First-principles data

[ωB97M-V/SMD//B3LYP-D4] HO2⁻ cleavage of the Si–N bond in Si(NHSiH3)2(OH)–NHSiH3 (Si3N4 cluster model) in aqueous solution, without O–O bond scission, with 3 extra explicit water molecules and 1 M etchant, via an associative route (remark: this method missed its lab check): Gibbs free energy of the reactant complex relative to the separated reactants at 25 °C = -7.6 kJ/mol, G_rel of the 1st TS (forming Si–O bond, 25 °C, zero at separated reactants) = 33.1 kJ/mol, relative free energy ΔG of the adduct IM1 at 25 °C (separated reactants taken as zero) = 18.5 kJ/mol, Gibbs free energy of the second transition state (H transfer) relative to the separated reactants at 25 °C = 46.6 kJ/mol, ΔG of the second intermediate vs. separated reactants (adduct, 25 °C) = 34.6 kJ/mol, Gibbs free energy change for forming the third intermediate (adduct) from the isolated reactants at 25 °C = 33.0 kJ/mol
[HSE06 on r2SCAN+rVV10 geometries] polar Pca2₁ HfO2 containing Sc on 6.25% of cation sites together with compensating O-site vacancies on 1.56% of O sites, coherent with the (001) plane of the polar phase at 0% biaxial strain, in its own most stable orientation, one SQS supercell (Hf30Sc2O63) (remark: not checked against measurements): top of the occupied states relative to that of the polar orthorhombic Pca2_1 film, anion-aligned = 0.00 eV, lowest unoccupied level relative to that of the polar Pca21 film, aligned at the anions = 0.00 eV
[HSE06 hybrid DFT] wurtzite AlN, Hf_Al–V_N pair, total spin moment of 1 μB in the +1 charge state and 2 μB in the 0 charge state (remark: such barriers missed their lab check, and real ones can be far lower): classical e⁻ capture barrier (CCD curve crossing, q_initial = +1) = 0.88 eV, Marcus barrier for conduction-band electron capture by the +1 charge state = 0.79 eV, Marcus barrier height for hole trapping at the defect with charge 0 = 2.34 eV
[DFT (PBEsol)] pristine Mo(110), band of the twist of CH2 bonded to C and three Mo (mixed with the antisymmetric deformation of CH3 bonded to C; rock of CH3 bonded to C; one mode per cell) at the reacting site before the step Et* → CH2=CH2* + H* (earlier: Et is adsorbed alone), lateral cell size 1.1 nm² (remark: not checked against measurements): integrated IR absorption intensity per cell, polarised along the surface normal = 0.0 km/mol
[r2SCAN meta-GGA] Zr diffusion along the Cu(111)/N-terminated WC-type TaN(0001) coincidence interface, 4:3 coincidence cell, rotation angle 30°, TaN strained by -0.6% and -0.6% (remark: this method missed its lab check; an idealized interface; may depend on the cell's width): activation energy for migration of the Zr–vacancy pair on Cu sites along [-101] = 1.51 eV, activation energy for migration of the Zr–vacancy pair on Cu sites along [1-21] = 1.51 eV
[r2SCAN+rVV10] aminated m-HfO2(001) carrying 3.8 μ2-NH2 and 3.8 μ2-OH per nm², band of the O-H stretch of hydrogen-bonded OH bonded to two Hf (one mode per cell) at the reacting site before the step N-H* + SiMe3(NMe2) → N-SiMe3* + HNMe2, lateral cell size 1.1 nm² (remark: such values missed their lab check in r2SCAN+rVV10): harmonic vibrational frequency = 3078 cm^-1, harmonic wavenumber after deuteration (H → D) = 2246 cm^-1
[r2SCAN meta-GGA] amorphous indium zinc oxide with an atomic In:Zn ratio of 5:1, In atom (bonded to 5 O at 2.07 to 2.22 Å) (the higher in coupling of 2 such), quenched structure 7, no defects (remark: such values missed their lab check, which had only other elements; a learned potential made the glass): ¹¹⁵In quadrupolar coupling constant C_Q = 369 MHz, quadrupole asymmetry parameter η = 0.38
[r2SCAN+rVV10] bare θ-TaN(0001), ending in Ta, etch step CCl4(g) → CCl (on 3 Ta) + 3 Cl (each on 3 Ta) (CCl4 breaking its C-Cl bond), 0.89 nm² cell (remark: its electronic state is in doubt; the surface is metastable, as it has a lower form): zero-point vibrational energy correction to the reaction energy, separated reactants to product = 0.02 eV
[r2SCAN+rVV10//rev-vdW-DF2] elementary step *WF6 + *AlH2 → *WF5 + *AlH2F on the W(110) surface (remark: this method puts whole depositions too far uphill; an adsorbed state has a lower form, perhaps behind a barrier): reaction energy E_rxn, non-interacting separate adsorbates = -3.18 eV
[r2SCAN+rVV10] perovskite BaZrO3 with 2 Na substituting for Ba and 1 O vacancy per 8 formula units, lowest-energy arrangement found, fully relaxed cell, space group Pmm2, pseudocubic a ≤ b ≤ c (remark: this method missed its lab check; the cell is polar, so this may be a frozen ferroelectric's response; its force constants are noisier than usual): a-axis soft-mode frequency = 138 cm^-1, polar soft-mode frequency ωSM along b = 134 cm^-1, c-axis soft-mode frequency = 135 cm^-1, soft-mode dielectric strength normalised to the sum over all polar phonons (E ∥ a) = 0.18, soft-mode fraction of the ionic dielectric constant along b = 0.26, soft-mode dielectric strength normalised to the sum over all polar phonons (E ∥ c) = 0.28
[r2SCAN molecular dynamics] silicon (100) (clean p(2×2) buckled-dimer starting surface, added fluorine coverage 13.5 nm⁻²), one impact of a neutral 5 eV Cl atom, normal incidence (θ = 0°), target point 0.1 Å from the highest Si atom, passing 1.30 Å from F 0.8 Å above the top and 1.50 Å from F 0.6 Å above the top, slab held at 0 K, depth below the uppermost host atom (negative values above it) (remark: one trajectory, not a mean): depth of the projectile at t = 1.3 fs = -3.81 Å, depth of the projectile at t = 13.2 fs = -3.18 Å, depth of the projectile at t = 25.1 fs = -2.56 Å, depth of the projectile at t = 42.4 fs = -1.90 Å, depth of the projectile at t = 44.7 fs = -1.86 Å, depth of the projectile at t = 74.3 fs = -2.10 Å
[r2SCAN meta-GGA] amorphous gallium zinc oxide with an atomic Ga:Zn ratio of 1:5, Zn atom (bonded to 4 O at 1.94 to 1.97 Å), quenched structure 7, no defects (remark: such values missed their lab check; a learned potential made the glass): C_Q(⁶⁷Zn) = -9.4 MHz, quadrupole asymmetry parameter η = 0.69
[PBEsol on HSE06 geometries] monoclinic ZrO2 in P2_1/c, #14, Hf_Zr–O_i pair, charge -1, spin 1/2, about C1 symmetry, nucleus: Zr with 8 O at 2.07 to 2.36 Å, 2.21 Å from the atom with the most spin (remark: this charge is never the stable one): quadrupole interaction constant eQV_zz/h for zirconium-91 = 15.3 MHz, N↑ − N↓ in the atom's Voronoi cell = -0.010 electrons
[DFT (PBEsol)] antipolar orthorhombic (Pbca) ZrO2 with Al on 3.12% of the cation sites and H on 1.56% of the anion sites, stress-free, one quasi-random Zr31AlO63H cell (remark: not checked against measurements): energy relative to the polar orthorhombic Pca2_1 phase = -4.0 meV per formula unit
[HSE06 on r2SCAN geometries] amorphous In-Ga oxide (In:Ga = 3:1), O atom (bonded to 4 In; 3.73 Å from the defect) at an O vacancy (charge +2; the missing O was bonded to 4 In; nearest metals In at 2.5 Å, In at 2.6 Å, In at 2.7 Å, In at 2.8 Å and Ga at 2.9 Å) (remark: such values missed their lab check; a learned potential made the glass): C_Q(¹⁷O) = 2.35 MHz
[HSE06 hybrid DFT] Pd interstitial inside the layer of free-standing monolayer 2H-MoSe2 (remark: the same atoms are lower as another defect; not checked against measurements): binding energy of the free neutral atom to the sheet (positive if bound) = -1.87 eV
[PBEsol on r2SCAN geometries] interstitial metal atom, Pb, in a-SiN:H with hydrogen concentration of 20 at.%, Fermi level at the middle of the band gap (remark: not checked against measurements; the glass is a bond-switching model; no lower charge was tried; the guest binds to a flaw of the glass in some cells): charge state with the lowest formation energy = 0.00 e
[DD-r2SCAN] zinc-blende AlAs in F-43m, vanadium (V, which isn't a vacancy) on Al's site, net spin 2 μB at charge 0 and 3 μB at charge -1: mass-weighted structural difference ΔQ = (Σ mi ΔR_i²)^½ between charge states 0 and -1 = 2.26 amu^½ Å, ΔR_max between charge states 0 and -1 = 0.18 Å
[HSE06 hybrid DFT] BN in F-43m, #216, B_N defect, total spin moment of 2 μB in the 0 charge state and 1 μB in the -1 charge state (remark: the spin is unsure): mass-weighted structural difference ΔQ = (Σ mi ΔR_i²)^½ between charge states 0 and -1 = 0.65 amu^½ Å, ΔR_max between charge states 0 and -1 = 0.10 Å
[r2SCAN with HSE06 band edges] InAl3P4 in P-43m, Ni on Al's site, an ordered alloy (remark: less sure for a partly filled d or f shell; the host's gap may be too narrow; this method missed its lab check): trap level Et − Ev (-1/0) = 1.00 eV, trap depth Ec − Et (-1/0) = 1.41 eV, trap level Et − Ev (-2/-1) = 2.07 eV, trap depth Ec − Et (-2/-1) = 0.33 eV
[HSE06 hybrid DFT] an O vacancy with added N near the interface of amorphous SiO2 on β-Ga2O3(-201), 1.0 Å into the β-Ga2O3 from interface 1 (remark: one site in one model; the passivant doesn't stay bonded at the defect; includes a wider rearrangement of the stack; not checked against measurements): binding energy (positive if bound) relative to a free N atom (Fermi level at the VBM of β-Ga2O3) = 7.50 eV
[r2SCAN meta-GGA] polar Pca2₁ HfO2 containing Mg on 6.25% of cation sites together with compensating O-site vacancies on 3.12% of O sites, (001) film, -2% biaxial strain, one Hf30Mg2O62 SQS, lowest-barrier unconstrained switching path found, 32 f.u. (remark: not checked against measurements): barrier height for polarization switching = 39.1 meV per formula unit
[HSE06 hybrid DFT] quartz (SiO2) in P3_221, #154, P_Si–Sn_Si pair, lowest-energy configuration for each charge state (remark: not checked against measurements): trap level Et − Ev (0/+1) = 4.78 eV, dε(+1/0)/dP, referenced to the VBM = 100 meV/GPa, pressure dependence of the (+1/0) level depth below EC, d(EC − ET)/dP = 5 meV/GPa
[r2SCAN meta-GGA] amorphous In-Ga-Zn-O (In:Ga:Zn = 2:1:3), In atom (bonded to 6 O; 3.33 Å from the defect) at interstitial H (charge -1; as H on metal; nearest metals In at 1.8 Å, Ga at 1.9 Å, Zn at 2.5 Å, Zn at 3.2 Å and In at 3.3 Å) (remark: not checked against measurements; a learned potential made the glass; usually not the lowest form at this charge; includes a lasting rearrangement of the glass; without the cell's charged background, about 0.2 eV higher per unit of positive charge; with the core hole its sign may differ): initial-state In 1s binding energy relative to the average for indium in the defect-free film = 0.03 eV, In 1s binding energy shift in the initial-state approximation, relative to the same atom without the defect = 0.08 eV